Calculated properties

| formula | system | theory | remark | result |
|---|---|---|---|---|
| V-doped Si (Fd-3m, 7.7×10²⁰ cm⁻³, 1.56 at.% substitutional V) | periodic array of neutral dopants, at the undoped r2SCAN lattice, no spin-orbit coupling | HSE06 on r²SCAN geometries | not checked against measurements; unreliable, as the coarse k-mesh may polarize the carriers falsely; its carriers are neither clearly free nor bound | magnetic moment per impurity atom 3 μB; local magnetic moment of V 2.33 μB; mag. moment on the atoms bonded to V -0.05 μB |
| InAlP2:Ge (P-4m2, 12.5% of Al sites, [Ge] = 1.4×10²¹ cm⁻³) | ordered alloy, periodic array of neutral dopants, at the undoped r2SCAN lattice, no spin-orbit coupling | TASK on r²SCAN geometries | not checked against measurements | magnetic moment per impurity atom 0.99 μB; local magnetic moment of Ge 0.22 μB; mag. moment on the atoms bonded to Ge 0.31 μB |
| 2H-MoSe2 (P63/mmc) substitutionally doped with manganese to 6.7×10²⁰ cm⁻³ (4.17% of the molybdenum sites) | bulk layered crystal, periodic array of neutral dopants, at the undoped r2SCAN+rVV10 lattice, site symmetry mm2, no spin-orbit coupling | LAK on r²SCAN+rVV10 geometries | not checked against measurements; another form is close in energy, and other methods may prefer it | magnetic moment per impurity atom 1 μB; local magnetic moment of Mn 2.73 μB; mag. moment on the atoms bonded to Mn -0.51 μB |
| 4H-SiC (P63mc) with Be on 2.78% of the C sites (1.3×10²¹ cm⁻³) | periodic array of neutral dopants, site beside 4 Si (quasi-cubic), at the undoped r2SCAN lattice, site symmetry 3m, no spin-orbit coupling | HSE06 on r²SCAN geometries | not checked against measurements; another form is close in energy, and other methods may prefer it | magnetic moment per impurity atom 2 μB; local magnetic moment of Be 0.43 μB; mag. moment on the atoms bonded to Be 0.40 μB |
| rhenium-doped 2H-WSe2 (P63/mmc) at a doping concentration of 2.0×10²¹ cm⁻³ (12.5% of W sites) | bulk layered crystal, periodic array of neutral dopants, at the undoped r2SCAN+rVV10 lattice, site symmetry mm2, no spin-orbit coupling | LAK on r²SCAN+rVV10 geometries | not checked against measurements; another form is close in energy, and other methods may prefer it; its carriers are neither clearly free nor bound | magnetic moment per impurity atom 0.91 μB; local magnetic moment of Re 0.49 μB; mag. moment on the atoms bonded to Re 0.06 μB |
| HfS2 (P-3m1) with Br replacing 5.56% of the S atoms, i.e. 1.7×10²¹ Br atoms per cm³ | bulk layered crystal, periodic array of neutral dopants, at the undoped r2SCAN+rVV10 lattice, no spin-orbit coupling | TASK on r²SCAN+rVV10 geometries | not checked against measurements | magnetic moment per impurity atom 0.11 μB; local magnetic moment of Br 0.00 μB; mag. moment on the atoms bonded to Br 0.03 μB |
| chlorine-doped 2H-MoSe2 (P63/mmc) at a doping concentration of 2.0×10²¹ cm⁻³ (6.25% of Se sites) | bulk layered crystal, periodic array of neutral dopants, at the undoped r2SCAN+rVV10 lattice, site symmetry 3m, no spin-orbit coupling | r²SCAN on r²SCAN+rVV10 geometries | not checked against measurements; another form is close in energy, and other methods may prefer it | magnetic moment per impurity atom 0.90 μB; local magnetic moment of Cl 0.04 μB; mag. moment on the atoms bonded to Cl 0.97 μB |
| InAs (F-43m) with Mn on 3.12% of the In sites (5.6×10²⁰ cm⁻³) | periodic array of neutral dopants, at the undoped r2SCAN+rVV10 lattice, no spin-orbit coupling | LAK on r²SCAN geometries | not checked against measurements | magnetic moment per impurity atom 4.04 μB; local magnetic moment of Mn 4.16 μB; mag. moment on the atoms bonded to Mn -0.20 μB |